Simulation summary

Si vacancy near the interface of SiO2 on the (0001) and (000-1) faces of 4H-SiC, 3.2 Å into the 4H-SiC from interface 1, the Si face, (0001), of 4H-SiC against SiO2
functional: r2SCAN
remark: one site in one model; the same calculation in HSE06 missed its lab check
transition level above valence band of 4H-SiC (-1/-2): 1.72 eV
transition level above valence band of 4H-SiC (-2/-3): 2.39 eV